First-principles data

When a neutral Y monovacancy (VY) in Zn4YCa (Immm) (cell size N_atoms = 24) is calculated with GAM, the average DOS within approximately ±0.4 eV of the Fermi level is 0.660 states/eV per atom.